Computed values

GaAlBi2 (I-42d), (110) surface, 9.0 Å film / LDA / ionization energy: 4.25 eV